Computed values

According to SevenNet-l3i5 (machine-learned potential), MoNb3CrN5 (Imm2) has a lowest zone-center optical phonon frequency (negative if imaginary) of -305.7 cm⁻¹.
At the r²SCAN+SOC level, AuBi (P63/mmc) shows a DOS within ~0.2 eV of EF of 0.411 states/eV per atom.
Measurements on unstrained Pb (phase not stated) find a band gap of 0 eV (a metal, no gap). At the MS2 level, elemental lead (Im-3m) (uniaxial [001] strain of +1%) shows a computed band-gap energy of 0.00 eV.
At the DFT-LDA level, MgSn5O6 (P4mm) (at 1.5 gigapascals) shows a conduction-band effective mass of 0.33 m0.
At the MACE-MPA-0 (machine-learned potential) level, DyNb2Al4 (I4/mmm) shows a Voigt–Reuss–Hill shear modulus of 63.11 GPa, an E_VRH of 158.7 GPa, a single-crystal elastic constant C11 of 165.6 GPa, a single-crystal elastic constant C12 of 75.50 GPa, a single-crystal elastic constant C13 of 68.79 GPa and a single-crystal elastic constant C33 of 231.3 GPa.
At the DFT-LDA level, Pd5Hg (C2/m) shows a DOS within ~0.2 eV of EF of 1.419 states/eV per atom.
At the r²SCAN level, Ta2Al3 (C2/m) shows a DOS within ~0.2 eV of EF of 0.391 states/eV per atom.
At the r²SCAN level, Y4O3 (I4/mmm) shows a V/N of 16.4 Å^3/atom.